| Formula | Symmetry | System | measured | Functional | Remark | Result |
|---|---|---|---|---|---|---|
| SnWO5 | Pm | - | - | DFT (PBEsol) | - | lowest optical phonon at the zone centre (negative if imaginary) -117.5 cm⁻¹ |
| Bi<sub>2</sub>Te<sub>2</sub>S | - | nanosheet, uniaxial Δa/a<sub>0</sub> = +3.6% at fixed transverse dimensions, with a the shortest lattice vector | - | PW91 | - | electron effective mass 0.09 electron masses |
| rhombohedral lanthanum ferrite | - | - | LaFeO3 (orthorhombic perovskite, Pnma): saturation moment per atom = 0.0088 μB (single crystal, in a saturating field, weak ferromagnetic moment of canted antiferromagnet, bulk) | DFT (PBE) | - | magnetic moment 0.00 μB per atom |
| Hg<sub>2</sub>ZnTe<sub>3</sub> | Imm2 | - | - | DFT (PBE) | doubtful: it includes the strain energy of another functional's geometry | formation energy -0.24 eV per atom |